First-principles data

| crystal | space group | case | method | remark | result |
|---|---|---|---|---|---|
| Ga-Zn-O in the amorphous phase (Ga:Zn at. ratio 5:1) | - | O atom (neighbours Ga at 1.81 Å (which has 4 O), Zn at 1.95 Å (5 O), Zn at 2.06 Å (4 O); 2.44 Å from the defect) at an O vacancy with one H 2.9 Å away (charge -1; as H on metal; the missing O was bonded to 3 Ga; the metals nearest to the vacant site are Ga at 1.6 Å, Ga at 1.6 Å, Ga at 2.1 Å, Ga at 3.4 Å and Ga at 3.4 Å) | LAK ΔSCF on r²SCAN geometries | not checked against measurements; a learned potential made the glass; metals trap two of the electrons; without the cell's charged background, about 0.2 eV higher per unit of positive charge | core-level O 1s binding-energy shift (relative to its element's mean in the defect-free film) -0.42 eV |
| 2×1-reconstructed Si(100) slab with both atoms of every dimer singly F-terminated | - | O atom (in C6H15O3Si; bonded to C and Si; one of 3 alike) of reacted Si(OEt)4 (split into C6H15FO3Si (with F from the slab, with no bond to the surface) and C2H5O (on Si)), coverage 0.85 per nm² | r²SCAN ΔSCF on r²SCAN+rVV10 geometries | not checked against measurements; other products may be lower | core-level O 1s binding-energy shift (relative to O bonded to C and Si in gaseous Si(OEt)4) 0.08 eV; initial-state part of the O 1s shift (relative to O bonded to C and Si in gaseous Si(OEt)4) 1.00 eV; final-state (screening) part of the O 1s shift (relative to O bonded to C and Si in gaseous Si(OEt)4) -0.92 eV |
| SiO₂ on Si₀.₇₅Ge₀.₂₅(110) biaxially strained to the Si lattice constant | - | O atom (bonded to 2 Si at 1.62 to 1.64 Å with an angle of 127°; 2.3 Å from the defect's centre; 2.3 Å into the amorphous SiO2 from the interface) at an O vacancy (charge 0; 0.6 Å into the amorphous SiO2 from the interface) in a stack | HSE06 ΔSCF | atoms' shifts narrowly missed their lab check; one small model of the interface | core-level O 1s binding-energy shift (relative to the mean line inside the amorphous SiO2 without the defect) -0.52 eV |
| alpha-quartz silicon(IV) oxide | - | defect pair of a Ga substitutional on Si and Cu at an interstitial site, charge 0, atom: O with 1 Si at 1.61 Å, 1 Ga at 1.87 Å and 1 Cu at 2.01 Å, 1.9 Å from the defect | HSE06 ΔSCF on r²SCAN geometries | such values missed their lab check | core-level O 1s binding-energy shift (relative to the perfect crystal) -0.75 eV |
| Al₂O₃ film on the Si(001) substrate | - | O atom (bonded to 3 Al at 1.77 to 1.94 Å; 5.1 Å from the defect's centre; 2.7 Å into the amorphous Al2O3 from the interface) at an O vacancy (charge 0; 4.3 Å into the amorphous Al2O3 from the interface) in a stack | PBEsol ΔSCF on HSE06 geometries | atoms' shifts narrowly missed their lab check; one small model of the interface | core-level O 1s binding-energy shift (relative to the same atom without the defect) 0.02 eV; initial-state part of the O 1s shift (relative to the same atom without the defect) 0.02 eV; final-state (screening) part of the O 1s shift (relative to the same atom without the defect) 0.00 eV |
| Mo(110)–monoclinic HfO₂(010)–Mo(110) junction with O added at an areal density of 5.6 nm⁻² | - | O atom (bonded to 2 Hf at 2.02 to 2.06 Å and 1 Mg at 2.06 Å; bonded to the added Mg; 4.5 Å into the monoclinic HfO2(010) from the electrode's outer plane) at Mg on Hf's site (3.2 Å into the monoclinic HfO2(010) from the electrode's outer plane) in a stack | LAK ΔSCF on r²SCAN geometries | atoms' shifts narrowly missed their lab check; one small model of the interface; the shift's zero is unsure by a few tenths of an eV | core-level O 1s binding-energy shift (relative to the mean line 3 to 5.5 Å from the metal in the monoclinic HfO2(010) without the defect) -0.75 eV |
| HfO2 on Si(001) | - | O atom (bonded to 3 Hf at 2.10 to 2.20 Å; 2.5 Å from the defect's centre; 2.4 Å into the amorphous HfO2 from the interface) at a Si dangling bond (backed by three Si) with added OH (charge 0; 0.5 Å into the amorphous HfO2 from the interface) in a stack | r²SCAN ΔSCF on HSE06 geometries | atoms' shifts narrowly missed their lab check; one small model of the interface | core-level O 1s binding-energy shift (relative to the mean line inside the amorphous HfO2 without the defect) 0.25 eV |
| bare hexagonal La2O3(0001) | - | surface O atom (bonded to 3 La, and to Si of the adsorbate; 0.5 Å above the adsorbate-free surface's top heavy atom) beside reacted SiH2Cl2 (split into ClH2Si (on La and O) and Cl (on La)), coverage 0.83 per nm² | HSE06 ΔSCF on r²SCAN+rVV10 geometries | its lab check passed, but had no case like this; the substrate's O line converged slowly; other products may be lower; a little less sure, as it converged slowly | core-level O 1s binding-energy shift (relative to the substrate's own line) 2.43 eV |
| rhombohedral lanthanum aluminium oxide | - | defect pair of a F substitutional on O and a vacancy on the La sublattice, charge -2, atom: O with 2 Al at 1.86 to 1.87 Å and 3 La at 2.53 to 2.66 Å, 2.7 Å from the defect | r²SCAN ΔSCF | such values missed their lab check | core-level O 1s binding-energy shift (relative to the perfect crystal) -0.45 eV; initial-state part of the O 1s shift (relative to the perfect crystal) -0.55 eV; final-state (screening) part of the O 1s shift (relative to the perfect crystal) 0.10 eV |
| In-Ga-O in the amorphous phase (In:Ga at. ratio 2:1) | - | O atom (neighbours In at 2.05 Å (which has 6 O), In at 2.12 Å (6 O), In at 2.17 Å (6 O), In at 2.65 Å (5 O); 2.75 Å from the defect) at an O vacancy (charge 0; the missing O was bonded to 2 In and 1 Ga; nearest metals In at 1.6 Å, Ga at 1.7 Å, In at 2.6 Å, In at 3.3 Å and In at 3.6 Å) | r²SCAN ΔSCF | not checked against measurements; a learned potential made the glass | core-level O 1s binding-energy shift (relative to its element's mean in the defect-free film) -0.23 eV |
| amorphous indium gallium zinc oxide with an atomic ratio of In:Ga:Zn = 3:1:2 | - | O atom (neighbours Ga at 1.93 Å (which has 4 O), Zn at 1.98 Å (4 O), In at 2.27 Å (5 O), In at 2.31 Å (6 O); 2.77 Å from the defect) at an O vacancy (charge +2; the missing O was bonded to 2 In, 1 Ga and 1 Zn; nearest metals In at 1.9 Å, Ga at 2.0 Å, In at 2.6 Å, In at 2.9 Å and Zn at 3.2 Å) | r²SCAN ΔSCF | not checked against measurements; a learned potential made the glass; includes a lasting rearrangement of the glass; without the cell's charged background, about 0.2 eV higher per unit of positive charge | core-level O 1s binding-energy shift (relative to its element's mean in the defect-free film) 0.72 eV |
| bilayer of a-HfO₂ on top of a-In₃GaZn₂O₈ | - | O atom (bonded to 3 In at 2.17 to 2.42 Å and 1 Hf at 2.21 Å; 5.0 Å from the defect's centre; 1.1 Å into the amorphous In3GaZn2O8 from the interface) at an O vacancy (charge 0; 0.1 Å into the amorphous HfO2 from the interface) in a stack | PBEsol ΔSCF on HSE06 geometries | atoms' shifts narrowly missed their lab check; one small model of the interface | core-level O 1s binding-energy shift (relative to the same atom without the defect) 0.04 eV; initial-state part of the O 1s shift (relative to the same atom without the defect) 0.05 eV; final-state (screening) part of the O 1s shift (relative to the same atom without the defect) -0.01 eV |
| amorphous indium gallium zinc oxide with an atomic ratio of In:Ga:Zn = 1:2:1 | - | O atom (neighbours Ga at 1.88 Å (which has 4 O), Ga at 1.99 Å (4 O), Zn at 2.11 Å (4 O), Ga at 2.12 Å (4 O); 3.59 Å from the defect) at interstitial H (charge -1; as H on metal; nearest metals Ga at 1.6 Å, In at 2.1 Å, Zn at 2.9 Å, Zn at 3.4 Å and Zn at 3.4 Å) | HSE06 ΔSCF on r²SCAN geometries | not checked against measurements; a learned potential made the glass; usually not the lowest form at this charge; includes a lasting rearrangement of the glass; without the cell's charged background, about 0.2 eV higher per unit of positive charge | core-level O 1s binding-energy shift (relative to its element's mean in the defect-free film) 0.73 eV |
| monoclinic hafnium(IV) oxide | - | defect pair of a Si substitutional on Hf and a Zr substitutional on Hf, charge 0, atom: O with 1 Si at 1.70 Å, 1 Zr at 2.37 Å and 2 Hf at 2.43 to 2.77 Å, 1.7 Å from the defect | PBEsol ΔSCF on r²SCAN geometries | such values missed their lab check | core-level O 1s binding-energy shift (relative to the same site in the perfect crystal) 0.25 eV; core-level O 1s binding-energy shift (relative to the mean over O's sites in the perfect crystal) 0.49 eV |
| amorphous In-Zn oxide (In:Zn = 1:1) | - | random atom, defect-free | LAK ΔSCF on r²SCAN geometries | not checked against measurements; a learned potential made the glass | core-level O 1s binding-energy shift (relative to its element's mean in the defect-free film, mean over the 13 sites where it's bonded to 3 In and 1 Zn) -0.04 eV; core-level O 1s binding-energy shift (relative to its element's mean in the defect-free film, mean over the 6 sites where it's bonded to 4 In) -0.10 eV; core-level O 1s binding-energy shift (relative to its element's mean in the defect-free film, mean over the 8 sites where it's bonded to 1 In and 3 Zn) -0.04 eV; core-level Zn 2p binding-energy shift (relative to its element's mean in the defect-free film, mean over 14 sites) 0.04 eV; core-level Zn 2p binding-energy shift (relative to its element's mean in the defect-free film, lowest of 14 sites) -0.32 eV; core-level Zn 2p binding-energy shift (relative to its element's mean in the defect-free film, highest of 14 sites) 0.43 eV |
| monoclinic ZrO2 | P21/c | Cl on O's site next to Ta on Zr's site, charge -2, on the O site with 3 Zr at 2.05 to 2.16 Å, atom: O with 3 Zr at 2.04 to 2.34 Å and 1 Ta at 2.18 Å, 2.2 Å from the defect | PBEsol ΔSCF on r²SCAN geometries | such values missed their lab check | core-level O 1s binding-energy shift (relative to the same site in the perfect crystal) -0.56 eV; core-level O 1s binding-energy shift (relative to the mean over O's sites in the perfect crystal) -0.33 eV |
| O-enriched TiN(001)/monoclinic HfO₂(010)/TiN(001) heterostructure (O excess of 3.7 nm⁻²) | - | O atom (bonded to 1 Si at 1.69 Å and 3 Hf at 2.22 to 2.46 Å; bonded to the added Si; 4.3 Å into the monoclinic HfO2(010) from the electrode's outer plane) at Si on Hf's site (3.6 Å into the monoclinic HfO2(010) from the electrode's outer plane) in a stack | LAK ΔSCF on r²SCAN geometries | atoms' shifts narrowly missed their lab check; one small model of the interface; includes a wider rearrangement of the stack | core-level O 1s binding-energy shift (relative to the same atom without the defect) 1.05 eV |
| SiO2 on Si(110) | - | O atom (bonded to 1 P at 1.59 Å and 1 Si at 1.60 Å with an angle of 166°; bonded to the added P; 4.0 Å into the amorphous SiO2 from the interface) at a Si dangling bond (backed by three O) with P in place of the Si (charge 0; 4.3 Å into the amorphous SiO2 from the interface) in a stack | r²SCAN ΔSCF on HSE06 geometries | atoms' shifts narrowly missed their lab check; one small model of the interface | core-level O 1s binding-energy shift (relative to the mean line inside the amorphous SiO2 without the defect) -0.19 eV |
| monoclinic HfO2(001) on amorphous SiO2 | - | O atom (bonded to 1 Si at 1.62 Å and 2 Hf at 2.08 to 2.52 Å; 2.8 Å from the defect's centre; 0.2 Å into the monoclinic HfO2 from the interface) at an O vacancy (charge -1; spin moment 1 μB; 0.6 Å into the amorphous SiO2 from the interface) in a stack | HSE06 ΔSCF | atoms' shifts narrowly missed their lab check; one small model of the interface; the mean of any spin-split line | core-level O 1s binding-energy shift (relative to the mean line inside the monoclinic HfO2 without the defect) 0.00 eV |
| amorphous HfO2 on amorphous In2O3 | - | O atom (bonded to 1 H at 0.98 Å and 3 In at 2.19 to 2.28 Å; bonded to the added H; 3.1 Å into the amorphous In2O3 from the interface) at an In vacancy with added 3 H (charge +6; 3.0 Å into the amorphous In2O3 from the interface) in a stack | HSE06 ΔSCF | atoms' shifts narrowly missed their lab check; one small model of the interface; includes a wider rearrangement of the stack; an unsure alignment | core-level O 1s binding-energy shift (relative to the mean line inside the amorphous In2O3 without the defect) 2.51 eV |
| In-Zn-O in the amorphous phase (In:Zn at. ratio 1:2) | - | O atom (of those within 4 Å) whose 1s level changes most at an O vacancy holding two H (charge 0) | LAK ΔSCF on r²SCAN geometries | not checked against measurements; a learned potential made the glass; some sites include a lasting rearrangement of the glass | core-level O 1s binding-energy shift (relative to its element's mean in the defect-free film, mean over 8 sites) -0.13 eV; core-level O 1s binding-energy shift (relative to its element's mean in the defect-free film, lowest of 8 sites) -0.68 eV; core-level O 1s binding-energy shift (relative to its element's mean in the defect-free film, highest of 8 sites) 0.64 eV; scatter (1σ) of the core-level O 1s binding-energy shift (over 8 sites) 0.45 eV; core-level O 1s binding-energy shift (relative to its element's mean in the defect-free film, mean over the 3 sites where it's bonded to 2 In and 1 Zn) -0.15 eV; core-level O 1s binding-energy shift (relative to its element's mean in the defect-free film, mean over the 3 sites where it's bonded to 2 In and 2 Zn) -0.04 eV |
| a-Si₃N₄ terminated by F (4.3 nm⁻²) and NH (4.3 nm⁻²) | - | O atom (in O2; bonded to O, and to Si of the surface) of reacted O2 (split into O (on N) and O (on Si)), coverage 0.86 per nm² | PBEsol ΔSCF on r²SCAN+rVV10 geometries | not checked against measurements; one small patch, and a learned potential made the glass; the surface is metastable, as it has a lower form; other products may be lower; less sure, as electrons probably drifted into a level that the hole pulls down | core-level O 1s binding-energy shift (relative to O bonded to 2 H in gaseous H2O) -3.62 eV |
| bilayer of a-Al₂O₃ on top of a-InGaZnO₄ | - | O atom (bonded to 1 H at 0.99 Å and 2 Al at 1.77 to 1.99 Å; bonded to the added H; 4.1 Å into the amorphous Al2O3 from the interface) at an O vacancy with added H (charge +3; 3.4 Å into the amorphous Al2O3 from the interface) in a stack | PBEsol ΔSCF on HSE06 geometries | atoms' shifts narrowly missed their lab check; one small model of the interface; includes a wider rearrangement of the stack; atoms move off their sites; the passivant doesn't stay bonded at the defect | core-level O 1s binding-energy shift (relative to the same atom without the defect) 1.59 eV; initial-state part of the O 1s shift (relative to the same atom without the defect) 1.22 eV; final-state (screening) part of the O 1s shift (relative to the same atom without the defect) 0.37 eV |
| sapphire (aluminum(III) oxide) | - | defect pair of a Ge substitutional on Al and a Zr substitutional on Al, charge 0, atom: O with 2 Al at 1.78 Å and 1 Zr at 2.05 Å, 2.0 Å from the defect | r²SCAN ΔSCF | such values missed their lab check | core-level O 1s binding-energy shift (relative to the perfect crystal) -1.02 eV; initial-state part of the O 1s shift (relative to the perfect crystal) -0.61 eV; final-state (screening) part of the O 1s shift (relative to the perfect crystal) -0.41 eV |
| rutile (titanium(IV) oxide) | - | defect pair of a Mg substitutional on Ti and H at an interstitial site, charge -1, atom: O with 1 H at 0.98 Å, 1 Mg at 2.07 Å and 2 Ti at 2.09 Å, 1.0 Å from the defect | HSE06 ΔSCF on r²SCAN geometries | such values missed their lab check | core-level O 1s binding-energy shift (relative to the perfect crystal) 1.52 eV |
| In-Ga-O in the amorphous phase (In:Ga at. ratio 1:5) | - | O atom (neighbours Ga at 1.86 Å (which has 5 O), Ga at 1.89 Å (3 O), In at 2.11 Å (5 O); 2.44 Å from the defect) at an O vacancy (charge 0; the missing O was bonded to 3 Ga; nearest metals Ga at 1.4 Å, Ga at 1.6 Å, Ga at 2.8 Å, Ga at 3.2 Å and Ga at 3.4 Å) | LAK ΔSCF on r²SCAN geometries | not checked against measurements; a learned potential made the glass | core-level O 1s binding-energy shift (relative to its element's mean in the defect-free film) -0.17 eV |
| Si4O5N2 on Si(001) | - | O atom (bonded to 3 Si at 1.73 to 1.80 Å; 0.2 Å from the defect's centre; 2.0 Å into the amorphous Si4O5N2 from the interface) at an N vacancy (charge +1; 1.9 Å into the amorphous Si4O5N2 from the interface) in a stack | PBEsol ΔSCF on HSE06 geometries | atoms' shifts narrowly missed their lab check; one small model of the interface; atoms move off their sites | core-level O 1s binding-energy shift (relative to the mean line inside the amorphous Si4O5N2 without the defect) 1.45 eV; initial-state part of the O 1s shift (relative to the mean line inside the amorphous Si4O5N2 without the defect) 2.10 eV; final-state (screening) part of the O 1s shift (relative to the mean line inside the amorphous Si4O5N2 without the defect) -0.65 eV |
| Ga-Zn-O in the amorphous phase (Ga:Zn at. ratio 2:1) | - | O atom (neighbours Ga at 1.91 Å (which has 4 O), Zn at 1.96 Å (4 O), Zn at 1.99 Å (4 O), Ga at 2.06 Å (4 O); 2.86 Å from the defect) at interstitial H (charge -1; as H on metal; nearest metals Ga at 1.6 Å, Zn at 2.1 Å, Ga at 2.3 Å, Ga at 2.9 Å and Ga at 3.1 Å) | LAK ΔSCF on r²SCAN geometries | not checked against measurements; a learned potential made the glass; usually not the lowest form at this charge; includes a lasting rearrangement of the glass; without the cell's charged background, about 0.2 eV higher per unit of positive charge | core-level O 1s binding-energy shift (relative to its element's mean in the defect-free film) -0.11 eV |
| amorphous indium gallium zinc oxide with an atomic ratio of In:Ga:Zn = 3:1:1 | - | O atom (of a hydroxyl; neighbours Zn at 1.91 Å (which has 5 O), In at 2.15 Å (6 O), In at 2.59 Å (6 O); H at 0.999 Å; 1.0 Å from the defect) at interstitial H (charge -1; as a hydroxyl; nearest metals Zn at 2.3 Å, In at 2.4 Å, In at 2.5 Å, In at 3.0 Å and In at 3.2 Å) | HSE06 ΔSCF on r²SCAN geometries | a learned potential made the glass; it may ionize in a larger cell; metals trap two of the electrons, and in HSE06 such forms are almost never as stable as charge +1; without the cell's charged background, about 0.2 eV higher per unit of positive charge | core-level O 1s binding-energy shift (relative to its element's mean in the defect-free film) 0.74 eV |
| Ru(0001)/a-SiO₂/Ru(0001) MIM structure with 1.1 added oxygen atoms per nm² | - | O atom (bonded to 1 Si at 1.58 Å and 1 La at 2.25 Å with an angle of 110°; bonded to the added La; 3.5 Å into the amorphous SiO2 from the electrode's outer plane) at La on Si's site (2.8 Å into the amorphous SiO2 from the electrode's outer plane) in a stack | LAK ΔSCF on r²SCAN geometries | atoms' shifts narrowly missed their lab check; one small model of the interface; the shift's zero is unsure by a few tenths of an eV | core-level O 1s binding-energy shift (relative to the mean line 3 to 5.5 Å from the metal in the amorphous SiO2 without the defect) -2.15 eV |
| amorphous HfO2 on amorphous InGaZn4O7 | - | O atom (bonded to 3 Zn at 1.97 to 2.06 Å and 1 In at 2.07 Å; 4.4 Å from the defect's centre; 2.8 Å into the amorphous InGaZn4O7 from the interface) at an O vacancy (charge +2; 0.6 Å into the amorphous InGaZn4O7 from the interface) in a stack | PBEsol ΔSCF on HSE06 geometries | atoms' shifts narrowly missed their lab check; one small model of the interface; includes a wider rearrangement of the stack | core-level O 1s binding-energy shift (relative to the mean line inside the amorphous InGaZn4O7 without the defect) 0.29 eV; initial-state part of the O 1s shift (relative to the mean line inside the amorphous InGaZn4O7 without the defect) 0.30 eV; final-state (screening) part of the O 1s shift (relative to the mean line inside the amorphous InGaZn4O7 without the defect) -0.01 eV |
| amorphous In-Zn oxide (In:Zn = 2:1) | - | O atom (neighbours Zn at 1.98 Å (which has 4 O), In at 2.11 Å (5 O), In at 2.16 Å (5 O), In at 2.22 Å (5 O)), defect-free, quenched sample 4 | r²SCAN ΔSCF | not checked against measurements; a learned potential made the glass | core-level O 1s binding-energy shift (relative to its element's mean in the defect-free film) 0.57 eV |